Formula; System; Theory; Remark; Energy of the conduction valley at 0.33 of the way from Γ to Z relative to the band edge (undoped host) [eV]; Change on doping in the energy of the conduction valley at 0.33 of the way from Γ to Z relative to the band edge [eV]
crystalline Si₃Ge (P-4m2) with 7.5×10²⁰ cm⁻³ of N impurities at 6.25% Ge-site occupancy; ordered alloy, periodic array of neutral dopants, at the undoped r2SCAN lattice, site symmetry m, no spin-orbit coupling; LAK on r2SCAN geometries; "not checked against measurements; another form is close in energy, and other methods may prefer it"; 0.156; -0.030
crystalline Si₃Ge (P-4m2) with 7.5×10²⁰ cm⁻³ of C impurities at 2.08% Si-site occupancy; ordered alloy, periodic array of neutral dopants, site beside 4 Si, at the undoped r2SCAN lattice, site symmetry -42m, no spin-orbit coupling; HSE06 on r2SCAN geometries; "not checked against measurements; another form is close in energy, and other methods may prefer it"; 0.179; 0.033
Si3Ge (P-4m2) with In on 6.25% of the Ge sites (7.5×10²⁰ cm⁻³); ordered alloy, periodic array of neutral dopants, at the undoped r2SCAN lattice, no spin-orbit coupling; r2SCAN meta-GGA; not checked against measurements; 0.189; -0.008
crystalline Si₃Ge (P-4m2) with 2.5×10²⁰ cm⁻³ of Ga impurities at 2.08% Ge-site occupancy; ordered alloy, neutral dopants in a periodic supercell, undoped r2SCAN lattice parameters, without SOC; TASK on r2SCAN geometries; not checked against measurements; 0.254; -0.007
crystalline Si₃Ge (P-4m2) with 7.5×10²⁰ cm⁻³ of Te impurities at 6.25% Ge-site occupancy; ordered alloy, neutral dopants in a periodic supercell, undoped r2SCAN lattice parameters, without SOC; TASK on r2SCAN geometries; not checked against measurements; 0.254; 0.134
crystalline Si₃Ge (P-4m2) with 2.5×10²⁰ cm⁻³ of C impurities at 2.08% Ge-site occupancy; ordered alloy, neutral dopants in a periodic supercell, undoped r2SCAN lattice parameters, without SOC; r2SCAN meta-GGA; not checked against measurements; 0.189; -0.019
P-4m2 Si₃Ge doped with 1.5×10²¹ cm⁻³ B (4.17% of the Si sites); ordered alloy, periodic array of neutral dopants, site beside 4 Si, at the undoped r2SCAN lattice, site symmetry -42m, no spin-orbit coupling; LAK on r2SCAN geometries; "not checked against measurements; another form is close in energy, and other methods may prefer it"; 0.156; 0.073
Si3Ge (P-4m2) with B on 6.25% of the Ge sites (7.5×10²⁰ cm⁻³); ordered alloy, periodic array of neutral dopants, at the undoped r2SCAN lattice, no spin-orbit coupling; LAK on r2SCAN geometries; not checked against measurements; 0.156; -0.019
crystalline Si₃Ge (P-4m2) with 7.5×10²⁰ cm⁻³ of C impurities at 6.25% Ge-site occupancy; ordered alloy, neutral dopants in a periodic supercell, undoped r2SCAN lattice parameters, without SOC; LAK on r2SCAN geometries; not checked against measurements; 0.156; -0.027
P-4m2 Si₃Ge doped with 1.5×10²¹ cm⁻³ Ga (12.5% of the Ge sites); ordered alloy, neutral dopants in a periodic supercell, undoped r2SCAN lattice parameters, without SOC; LAK on r2SCAN geometries; not checked against measurements; 0.156; -0.025